Calculated properties

Q: What does r2SCAN shifted to the HSE06 gap + spin-orbit coupling give for trigonal francium gold sulfide FrAu$_{3}$S$_{2}$ (space group P$\bar{3}$m1)?
A: The n$_{⊥c}$ (λ = 589 nm) is 2.76 and the index of refraction for c-polarized light (589 nm) is 2.40.

Q: What does r2SCAN+rVV10 shifted to the HSE06 gap give for monoclinic C$_{15}$H$_{14}$N$_{2}$O$_{4}$ (space group C2/c)?
A: The refractive index for 589 nm light polarised at an angle of 30° to the a-axis is 1.68, the n$_{b}$(589 nm) is 1.72 and the refractive index at 589 nm at 20° to the c axis is 1.85.

Task: estimate the r2SCAN shifted to the HSE06 gap result for Bi2ZnPtO6 (space group P21/c).
Answer: index of refraction at 589 nm for light polarized perpendicular to the ab-plane 2.68, n$_{b}$(589 nm) 2.69 and n (E ∥ a, λ = 589 nm) 2.89

Q: What does r2SCAN+rVV10 shifted to the HSE06 gap give for monoclinic CuH$_{2}$O$_{7}$P$_{2}$ (space group C2/c)?
A: The n$_{b}$(589 nm) is 1.63, the refractive index at 589 nm at 31° to the c axis is 1.63 and the refractive index for 589 nm light polarised at an angle of 13° to the a-axis is 1.66.